In$_{5}$P$_{2}$As$_{2}$Sb (Imm2) | r2SCAN | E$_{f}$: -0.32 eV atom⁻¹
Hg$_{2}$As$_{3}$P (Pc) | PET-OMat-S (machine-learned potential) | E$_{f}$: 0.10 eV atom⁻¹
TiNbO$_{4}$ (Cmmm) | PBEsol | E$_{f}$: -2.86 eV atom⁻¹
Mg$_{2}$Cd$_{2}$Zn$_{2}$SO$_{5}$ (C2) | LDA (remark: doubtful: it includes the strain energy of another functional's geometry) | E$_{f}$: -1.67 eV atom⁻¹
NaLaIn2Cl6 (sodium lanthanum indium chloride) (R3, rhombohedral) | rev-vdW-DF2 | E$_{f}$: -1.79 eV atom⁻¹
C$_{3}$Si$_{11}$ (R3m) | PBEsol | E$_{f}$: 0.28 eV atom⁻¹
HfZrIn (P4/nmm) | BEEF-vdW | E$_{f}$: -0.06 eV atom⁻¹
Ag$_{2}$ZnGeSeS$_{3}$ (Cm) | HSE06 | E$_{f}$: -0.45 eV atom⁻¹
Ga$_{2}$GeTe (I-42d) | r²SCAN-L | E$_{f}$: -0.24 eV atom⁻¹
LaB$_{2}$C$_{2}$ (P4/mbm) | LDA (remark: doubtful: it includes the strain energy of another functional's geometry) | E$_{f}$: -0.46 eV atom⁻¹
MgTi$_{2}$C (R3m) | MACE-MPA-0 (machine-learned potential) | E$_{f}$: -0.50 eV atom⁻¹
ScTaN$_{2}$O (Pmc2$_{1}$) | r²SCAN+D3(BJ)-ATM (remark: doubtful: it includes the strain energy of another functional's geometry) | E$_{f}$: -2.09 eV atom⁻¹